Relaxed structures from a DFT study of Au on Ga's site at the Ga core of the Frank partial of vacancy type in GaAs (F-43m)

They can include metastable forms and reference structures, such as a clean host or a free molecule. Learned potentials proposed many of the starting structures, and made any amorphous part.

The defect in the dipole's cell (As308AuGa307), relaxed in r2SCAN:
616
Lattice="21.3215 -21.2769 -1.8854 20.0624 21.2769 1.9412 0 0 16.0337" pbc="T T T"
Ga 26.279 -11.046 0.043
Ga 28.517 -7.622 0.032
Ga 7.861 -6.641 0.038
As 7.911 -4.171 0.031
Ga 10.274 -3.616 -0.028
Ga 3.354 -2.957 0.027
Ga 26.447 -1.248 0.025
As 3.502 -0.471 0.04
As 37.729 -0.344 0.032
As 19.112 -18.336 0.074
Ga 21.497 -17.577 0.086
As 21.583 -15.115 0.071
Ga 23.938 -14.339 0.064
Ga 16.959 -14.079 0.067
As 23.962 -11.877 0.06
As 17.005 -11.618 0.068
Ga 19.349 -10.936 0.068
Ga 12.425 -10.399 0.07
As 26.275 -8.592 0.056
As 19.377 -8.488 0.071
As 12.441 -7.945 0.088
Ga 21.698 -7.744 0.066
Ga 14.809 -7.385 0.063
As 33.056 -7.426 0.061
Ga 35.269 -6.241 0.065
As 21.707 -5.299 0.072
As 28.471 -5.218 0.056
As 14.842 -4.954 0.069
Ga 24.004 -4.516 0.059
Ga 17.188 -4.323 0.08
Ga 30.467 -3.85 0.074
As 35.272 -3.712 0.052
Ga 37.641 -2.838 0.053
As 24.139 -2.086 0.063
As 17.246 -1.905 0.106
Ga 19.564 -1.172 0.091
Ga 12.696 -0.591 0.106
Ga 14.955 2.122 0.229
As 12.599 1.741 0.883
Ga 9.47 7.573 1.802
As 7.359 6.186 1.949
As 14.092 7.66 1.936
As 9.528 10.036 1.899
Ga 11.676 11.349 1.936
Ga 27.457 -14.292 2.046
Ga 29.676 -10.628 2.04
As 8.953 -7.568 2.049
Ga 27.331 -4.451 2.046
As 4.504 -3.836 2.029
Ga 6.892 -3.166 2.033
As 7.173 -0.652 2.026
As 34.095 -0.258 2.004
Ga 4.816 0.319 2.021
Ga 38.968 0.461 2.035
Ga 31.94 1.134 1.983
Ga 25.312 1.923 2.024
As 4.97 2.82 2.011
Ga 7.376 3.607 2.024
As 32.195 3.58 1.988
Ga 34.577 4.075 1.995
As 25.311 4.338 2.017
Ga 27.655 4.917 2.001
Ga 20.829 5.3 2.028
As 34.669 6.552 1.993
As 27.724 7.353 1.993
As 20.846 7.74 1.993
Ga 30.099 7.867 1.982
Ga 23.162 8.473 1.991
Ga 16.338 8.586 1.97
As 30.12 10.324 1.986
As 23.187 10.918 1.977
As 16.306 11.029 1.956
Ga 25.526 11.599 1.979
Ga 18.613 11.866 1.966
As 25.56 14.048 1.972
As 18.636 14.323 1.955
Ga 20.977 15.104 1.963
As 21.046 17.564 1.954
As 22.682 -18.405 2.097
Ga 17.948 -17.486 2.079
As 25.117 -15.147 2.072
As 18.062 -15.008 2.071
Ga 20.421 -14.278 2.077
As 20.47 -11.816 2.072
As 27.466 -11.789 2.057
As 13.539 -11.338 2.063
Ga 22.804 -11.053 2.067
Ga 15.891 -10.715 2.072
As 22.818 -8.599 2.071
As 15.915 -8.265 2.078
As 29.735 -8.158 2.064
Ga 25.122 -7.789 2.063
Ga 18.261 -7.62 2.077
Ga 11.302 -6.963 2.063
Ga 31.869 -6.82 2.089
As 25.086 -5.347 2.081
As 18.288 -5.184 2.085
As 11.319 -4.479 2.073
Ga 20.602 -4.45 2.08
As 31.89 -4.243 2.053
Ga 13.727 -4.112 2.074
Ga 34.086 -2.868 2.056
As 20.696 -2.016 2.084
As 13.701 -1.716 2.084
Ga 23.013 -1.257 2.08
Ga 16.079 -1.072 2.094
As 22.995 1.172 2.056
As 16.257 1.319 2.104
Ga 18.526 2.094 2.075
As 18.538 4.525 2.051
Ga 13.994 5.265 2.137
As 27.417 -2.038 2.177
Ga 29.809 -1.526 2.176
As 11.57 4.747 2.549
As 12.746 1.501 3.397
As 10.849 6.885 3.675
As 30.568 0.243 3.824
Ga 12.895 8.283 3.917
As 12.889 10.718 3.938
As 15.148 14.254 3.948
As 17.507 17.602 3.943
As 19.98 20.878 3.941
As 12.439 -7.94 4.043
As 35.294 -3.732 4.042
Ga 3.354 -2.959 4.025
As 3.505 -0.475 3.999
As 37.735 -0.35 4.039
Ga 1.169 0.399 3.991
Ga 35.396 0.524 3.992
Ga 15.042 2.114 4.04
As 35.633 3.053 3.999
Ga 3.75 3.652 3.997
As 28.754 3.998 3.981
As 21.915 4.447 4.04
Ga 31.116 4.49 4.001
Ga 24.225 5.177 4.032
As 31.198 6.943 3.998
Ga 33.567 7.477 4.004
As 24.273 7.611 3.993
As 17.439 7.781 3.993
Ga 26.613 8.267 3.974
Ga 19.736 8.584 3.999
As 26.639 10.702 3.978
As 19.748 11.034 3.976
Ga 29.011 11.248 3.988
Ga 15.131 11.775 3.959
Ga 22.075 11.794 3.979
As 22.118 14.251 3.969
Ga 24.472 14.967 3.977
Ga 17.469 15.133 3.957
Ga 19.877 18.402 3.953
As 19.113 -18.34 4.089
Ga 21.499 -17.581 4.102
As 21.581 -15.117 4.084
Ga 23.937 -14.34 4.08
Ga 16.929 -14.12 4.072
As 23.958 -11.875 4.075
As 16.986 -11.652 4.073
Ga 19.333 -10.957 4.077
Ga 26.272 -11.037 4.063
Ga 12.427 -10.396 4.052
As 26.271 -8.572 4.073
As 19.364 -8.507 4.081
Ga 21.685 -7.761 4.079
Ga 28.505 -7.568 4.067
As 33.081 -7.476 4.076
Ga 14.803 -7.37 4.088
Ga 7.853 -6.636 4.053
Ga 35.281 -6.261 4.062
As 21.688 -5.318 4.088
As 28.433 -5.137 4.101
As 14.83 -4.933 4.101
Ga 23.98 -4.537 4.097
Ga 17.18 -4.323 4.089
As 7.896 -4.162 4.061
Ga 30.64 -4.185 4.101
Ga 37.655 -2.844 4.059
As 24.059 -2.11 4.13
As 17.238 -1.904 4.079
Ga 19.552 -1.167 4.072
Ga 12.706 -0.785 4.144
As 26.369 1.111 4.06
As 19.564 1.264 4.104
Ga 21.868 2.012 4.062
As 8.555 2.614 4.051
As 15.171 4.508 4.097
Ga 17.434 5.347 4.054
Ga 10.264 -3.64 4.178
Ga 26.336 -1.268 4.215
Ga 8.247 0.112 4.151
Ga 11.028 3.092 4.261
Ga 28.647 1.652 4.707
As 10.35 -1.222 4.82
Ga 9.559 7.321 5.8
Ga 31.937 0.747 5.93
As 32.134 3.332 5.946
As 7.347 6.145 5.911
As 13.993 7.528 5.95
As 9.596 9.873 5.851
Ga 11.685 11.298 5.947
Ga 29.71 -10.676 5.974
As 29.76 -8.192 6.035
As 4.467 -3.85 6.038
Ga 34.122 -2.923 6.046
As 34.174 -0.343 6.01
Ga 4.667 0.338 6.03
Ga 38.972 0.457 6.05
As 4.953 2.821 6.001
Ga 7.377 3.597 6.024
Ga 34.507 3.988 5.996
As 25.339 4.328 6.022
Ga 27.685 4.988 5.961
Ga 20.811 5.289 6.046
As 34.631 6.485 6.007
As 27.715 7.402 5.976
As 20.856 7.732 5.999
Ga 30.098 7.878 5.996
Ga 16.25 8.517 5.987
Ga 23.17 8.473 5.995
As 30.122 10.331 5.996
As 23.187 10.917 5.983
As 16.282 10.982 5.968
Ga 25.53 11.581 5.986
Ga 18.592 11.844 5.976
As 25.558 14.036 5.984
As 18.627 14.307 5.964
Ga 20.97 15.096 5.969
As 21.044 17.559 5.959
As 22.696 -18.405 6.11
Ga 17.934 -17.49 6.085
As 25.136 -15.148 6.081
As 18.053 -15.012 6.08
Ga 20.414 -14.278 6.084
Ga 27.493 -14.314 6.058
As 20.468 -11.816 6.082
As 27.483 -11.806 6.053
As 13.524 -11.327 6.067
Ga 22.801 -11.047 6.078
Ga 15.884 -10.736 6.076
As 22.823 -8.591 6.083
As 15.91 -8.291 6.08
Ga 25.129 -7.771 6.083
As 8.966 -7.572 6.054
Ga 18.252 -7.631 6.086
Ga 11.351 -7.092 6.074
Ga 31.876 -6.803 6.066
As 25.12 -5.327 6.094
As 18.272 -5.197 6.093
As 11.404 -4.663 6.086
Ga 20.582 -4.462 6.092
As 31.904 -4.226 6.117
Ga 13.738 -4.008 6.108
Ga 6.833 -3.167 6.063
As 20.615 -2.029 6.1
Ga 22.915 -1.266 6.108
Ga 16.2 -1.03 6.102
As 6.924 -0.636 6.085
As 22.941 1.162 6.069
As 16.056 1.373 6.147
Ga 25.227 1.902 6.059
Ga 18.39 2.108 6.093
As 18.509 4.536 6.079
Ga 13.898 5.078 6.083
Ga 27.358 -4.37 6.161
As 27.658 -1.975 6.183
As 13.851 -1.564 6.152
As 12.11 3.434 6.393
Ga 28.633 1.752 7.207
As 10.38 -1.185 7.346
As 10.707 6.858 7.855
As 7.911 -4.17 8.047
Ga 10.274 -3.616 7.987
Ga 3.354 -2.957 8.045
Ga 29.497 -1.712 7.97
Ga 8.332 0.206 7.967
Ga 1.168 0.399 8.031
As 30.567 0.445 7.963
As 26.413 1.111 8.034
As 35.615 3.042 8.01
Ga 3.771 3.652 8.006
As 28.732 4.059 7.958
As 21.923 4.448 8.045
Ga 31.117 4.427 7.952
Ga 24.23 5.184 8.011
As 31.203 6.902 7.981
Ga 33.557 7.48 8.004
As 24.269 7.615 8.004
As 17.446 7.782 7.989
Ga 12.831 8.197 7.95
Ga 26.614 8.245 7.996
Ga 19.742 8.582 7.993
As 12.878 10.66 7.953
As 26.637 10.686 7.991
As 19.747 11.031 7.982
Ga 29.003 11.249 7.995
Ga 15.112 11.759 7.965
Ga 22.072 11.789 7.985
As 15.143 14.247 7.958
As 22.109 14.244 7.977
Ga 24.458 14.957 7.981
Ga 17.467 15.129 7.965
As 17.51 17.601 7.955
Ga 19.884 18.404 7.963
As 20.003 20.881 7.952
As 19.11 -18.34 8.091
Ga 21.495 -17.578 8.103
As 21.582 -15.116 8.087
Ga 23.938 -14.339 8.081
Ga 16.94 -14.101 8.084
As 23.964 -11.877 8.077
As 16.993 -11.637 8.084
Ga 26.282 -11.046 8.064
Ga 19.338 -10.95 8.086
Ga 12.422 -10.404 8.083
As 26.282 -8.59 8.075
As 19.366 -8.501 8.09
As 12.437 -7.949 8.103
Ga 21.686 -7.756 8.089
Ga 28.53 -7.634 8.065
Ga 14.804 -7.389 8.079
As 33.071 -7.447 8.071
Ga 7.86 -6.639 8.053
Ga 35.279 -6.255 8.074
As 21.688 -5.315 8.095
As 28.518 -5.234 8.091
As 14.836 -4.957 8.086
Ga 23.983 -4.54 8.099
Ga 17.18 -4.325 8.1
Ga 30.53 -3.864 8.124
As 35.286 -3.731 8.073
Ga 37.647 -2.847 8.071
As 24.029 -2.112 8.116
As 17.227 -1.907 8.128
Ga 26.295 -1.28 8.076
Ga 19.537 -1.169 8.12
Ga 12.698 -0.591 8.122
As 3.501 -0.472 8.058
As 37.719 -0.352 8.053
Ga 35.369 0.517 8.05
As 19.564 1.26 8.07
Ga 21.865 2.013 8.071
As 8.586 2.82 8.052
As 15.11 4.525 8.128
Ga 17.388 5.35 8.088
Ga 14.956 2.121 8.247
Ga 10.732 4.349 8.172
As 12.6 1.741 8.902
Ga 9.473 7.565 9.813
As 9.532 10.025 9.907
Ga 11.681 11.334 9.94
As 4.504 -3.839 10.046
Ga 6.892 -3.167 10.05
As 7.174 -0.653 10.043
As 34.076 -0.302 10.04
Ga 4.816 0.317 10.037
Ga 31.874 0.982 9.996
Ga 25.317 1.94 10.042
As 4.97 2.819 10.028
As 32.156 3.467 9.985
Ga 7.376 3.606 10.04
Ga 34.538 4.03 10.011
As 25.304 4.349 10.031
Ga 27.652 4.903 9.988
Ga 20.828 5.302 10.047
As 7.359 6.182 9.965
As 34.647 6.517 10.011
As 27.726 7.342 9.986
As 14.092 7.658 9.956
As 20.845 7.742 10.011
Ga 30.1 7.859 9.983
Ga 23.161 8.476 10.006
Ga 16.338 8.586 9.988
As 30.118 10.318 9.993
As 23.186 10.92 9.992
As 16.305 11.03 9.976
Ga 25.526 11.597 9.984
Ga 18.613 11.866 9.984
As 25.559 14.047 9.984
As 18.635 14.322 9.975
Ga 20.977 15.103 9.981
As 21.045 17.563 9.974
As 22.682 -18.406 10.113
Ga 17.945 -17.483 10.092
As 25.118 -15.148 10.088
As 18.065 -15.005 10.088
Ga 20.425 -14.273 10.092
Ga 27.459 -14.293 10.062
As 20.477 -11.81 10.088
As 27.472 -11.792 10.073
As 13.545 -11.326 10.077
Ga 22.812 -11.042 10.084
Ga 15.896 -10.708 10.087
Ga 29.687 -10.635 10.051
As 22.836 -8.584 10.087
As 15.916 -8.26 10.094
As 29.767 -8.177 10.075
Ga 25.144 -7.761 10.081
As 8.954 -7.566 10.062
Ga 18.262 -7.617 10.094
Ga 11.303 -6.961 10.077
Ga 31.89 -6.783 10.084
As 25.15 -5.312 10.087
As 18.283 -5.182 10.104
As 11.318 -4.477 10.089
Ga 20.595 -4.449 10.101
Ga 27.41 -4.375 10.081
As 31.9 -4.277 10.091
Ga 13.725 -4.111 10.092
Ga 34.06 -2.923 10.069
As 20.664 -2.014 10.116
As 27.727 -1.948 10.06
As 13.696 -1.715 10.104
Ga 22.966 -1.248 10.122
Ga 16.072 -1.07 10.119
Ga 38.961 0.458 10.056
As 22.997 1.179 10.074
As 16.255 1.321 10.125
Ga 18.524 2.097 10.096
As 18.537 4.527 10.07
Ga 13.995 5.264 10.157
As 11.57 4.747 10.565
As 12.745 1.502 11.417
As 10.848 6.885 11.693
Ga 12.892 8.287 11.934
Ga 3.354 -2.961 12.042
Ga 29.554 -1.688 12.024
As 3.506 -0.477 12.015
Ga 1.169 0.398 12.006
As 30.544 0.514 12.013
Ga 35.378 0.525 12.033
As 35.629 3.058 12.018
Ga 3.75 3.652 12.013
As 28.742 4.125 12.02
Ga 31.126 4.513 11.988
As 31.209 6.963 11.996
Ga 33.575 7.493 12.015
As 24.274 7.616 12.008
As 17.438 7.784 12.013
Ga 26.611 8.276 11.969
Ga 19.737 8.586 12.018
As 12.884 10.723 11.957
As 26.639 10.71 11.982
As 19.747 11.035 11.995
Ga 29.013 11.25 11.998
Ga 15.127 11.778 11.978
Ga 22.076 11.793 11.996
As 15.142 14.256 11.971
As 22.118 14.251 11.987
Ga 24.473 14.963 11.993
Ga 17.464 15.132 11.976
As 17.502 17.601 11.967
Ga 19.873 18.4 11.972
As 19.976 20.877 11.959
As 19.113 -18.337 12.103
Ga 21.498 -17.579 12.116
As 21.583 -15.116 12.099
Ga 23.937 -14.34 12.096
Ga 16.957 -14.084 12.089
As 23.959 -11.876 12.09
As 17.006 -11.623 12.089
Ga 26.272 -11.04 12.077
Ga 19.35 -10.938 12.093
Ga 12.434 -10.382 12.066
As 26.279 -8.581 12.084
As 19.379 -8.49 12.096
As 12.444 -7.929 12.059
Ga 21.701 -7.746 12.092
Ga 28.512 -7.589 12.064
As 33.068 -7.459 12.09
Ga 14.808 -7.362 12.105
Ga 7.855 -6.638 12.069
Ga 35.268 -6.252 12.086
As 21.709 -5.303 12.098
As 28.509 -5.196 12.079
As 14.831 -4.926 12.119
Ga 24.009 -4.532 12.09
Ga 17.181 -4.318 12.109
As 7.897 -4.164 12.079
Ga 30.557 -3.873 12.092
As 35.275 -3.725 12.077
Ga 37.637 -2.843 12.08
As 24.122 -2.103 12.106
As 17.233 -1.899 12.105
Ga 26.414 -1.251 12.101
Ga 19.544 -1.161 12.105
As 37.723 -0.348 12.057
As 26.403 1.136 12.065
As 19.568 1.269 12.125
Ga 21.874 2.019 12.08
Ga 15.041 2.117 12.061
As 8.554 2.614 12.069
As 15.17 4.511 12.118
As 21.917 4.453 12.058
Ga 24.228 5.184 12.054
Ga 17.433 5.35 12.073
Ga 10.264 -3.64 12.196
Ga 12.704 -0.784 12.164
Ga 8.247 0.112 12.168
Ga 11.026 3.094 12.279
As 10.349 -1.222 12.839
Ga 28.617 1.839 12.788
Ga 9.559 7.326 13.819
As 7.348 6.146 13.929
As 9.597 9.875 13.872
Ga 29.711 -10.666 13.995
As 29.765 -8.185 14.049
As 34.14 -0.305 14.036
Ga 4.668 0.338 14.046
Ga 31.986 0.975 13.972
As 4.953 2.821 14.017
As 32.19 3.495 13.966
Ga 7.376 3.599 14.041
Ga 34.555 4.067 14.012
As 25.35 4.335 14.038
Ga 27.669 5.089 13.994
As 34.666 6.546 14.024
As 13.989 7.537 13.97
As 27.709 7.481 13.996
As 20.86 7.733 14.017
Ga 30.106 7.899 14.003
Ga 16.248 8.522 14.006
Ga 23.174 8.474 14.014
As 30.13 10.349 14.007
As 23.189 10.917 14.001
As 16.278 10.986 13.989
Ga 11.678 11.319 13.962
Ga 25.533 11.578 14.001
Ga 18.59 11.845 13.995
As 25.56 14.033 14
As 18.623 14.308 13.984
Ga 20.968 15.095 13.987
As 21.042 17.558 13.977
As 22.695 -18.404 14.125
Ga 17.943 -17.478 14.101
As 25.136 -15.147 14.097
As 18.065 -14.998 14.097
Ga 20.423 -14.27 14.101
Ga 27.493 -14.311 14.075
As 20.476 -11.807 14.098
As 27.485 -11.804 14.069
As 13.538 -11.297 14.085
Ga 22.809 -11.04 14.094
Ga 15.899 -10.716 14.093
As 22.834 -8.583 14.096
As 15.922 -8.273 14.096
Ga 25.14 -7.763 14.089
As 8.968 -7.572 14.072
Ga 18.265 -7.617 14.1
Ga 11.353 -7.089 14.092
Ga 31.869 -6.76 14.08
As 25.14 -5.316 14.095
As 18.287 -5.184 14.107
As 11.405 -4.661 14.104
Ga 20.6 -4.451 14.102
Ga 27.397 -4.393 14.073
As 31.871 -4.245 14.115
Ga 13.74 -4.006 14.127
As 4.468 -3.852 14.055
Ga 6.834 -3.168 14.08
Ga 34.055 -2.92 14.075
As 20.664 -2.019 14.107
As 27.797 -1.992 14.084
Ga 22.981 -1.26 14.105
Ga 16.198 -1.029 14.126
As 6.923 -0.637 14.102
Ga 38.975 0.459 14.062
As 22.96 1.169 14.083
Ga 25.249 1.9 14.07
Ga 18.392 2.111 14.11
As 18.511 4.538 14.097
Ga 13.895 5.086 14.102
Ga 20.814 5.29 14.065
As 13.85 -1.562 14.173
As 16.058 1.374 14.165
As 12.107 3.442 14.411
Ga 28.633 1.9 15.256
As 10.378 -1.185 15.366
Au 29.835 -1.53 15.767
As 10.705 6.867 15.877
Ga 8.331 0.207 15.984
Ga 1.169 0.4 16.046
Ga 35.387 0.536 16.042
As 30.652 0.78 15.974
As 35.627 3.07 16.023
Ga 3.771 3.653 16.022
As 28.734 4.192 15.984
Ga 31.133 4.507 15.979
Ga 24.237 5.179 16.03
As 31.215 6.964 16.003
Ga 33.575 7.517 16.022
As 24.272 7.612 16.024
As 17.447 7.782 16.005
Ga 12.826 8.212 15.97
Ga 26.611 8.265 16.033
Ga 19.743 8.582 16.011
As 12.867 10.678 15.974
As 26.637 10.7 16.018
As 19.748 11.031 15.999
Ga 29.007 11.25 16.014
Ga 15.107 11.766 15.985
Ga 22.074 11.788 16.003
As 22.109 14.244 15.994
As 15.134 14.254 15.981
Ga 24.459 14.954 15.998
Ga 17.459 15.132 15.985
As 17.503 17.604 15.972
Ga 19.879 18.405 15.979
As 20.004 20.882 15.966
As 26.449 1.142 16.054
As 19.571 1.259 16.084
Ga 21.872 2.011 16.084
As 8.585 2.822 16.069
As 21.929 4.446 16.062
As 15.11 4.526 16.144
Ga 17.388 5.351 16.105
Ga 10.73 4.357 16.191
